compound	system	theory	remark	stable charge across the gap of Si [e]
interstitial H near the interface of nitrided SiO2 on Si(110)	0.5 Å inside a-SiO2 from interface 1, coordinated by 1 N (q = +1) or 1 Si (q = -1)	HISS	one site in one model; shallow levels aren't counted	1